Simulation summary

Compound & System & Theory & Remark & Transition level above valence band of amorphous Al2O3 (-1/-2) [eV] & Transition level below conduction band of amorphous Al2O3 (-1/-2) [eV] \\
\hline
O vacancy near the interface of orthorhombic Hf0.5Zr0.5O2(100) on amorphous Al2O3 & 2.1 Å into orthorhombic Hf0.5Zr0.5O2 from interface 1, site bonded to 2 Hf + 1 Zr & hybrid DFT (HSE06) & one site in one model; a metastable level; this method missed its lab check & 4.86 & 0.58 \\